DFT results

V_O–H complex near the m-HfO2(001)/a-SiO2 interface, 5.9 Å into the monoclinic HfO2 from interface 1 / HSE06 (remark: one site in one model; not checked against measurements) / binding energy (positive if bound) relative to interstitial H 4.7 Å into the monoclinic HfO2 (Fermi level at mid-gap of monoclinic HfO2) 0.97 eV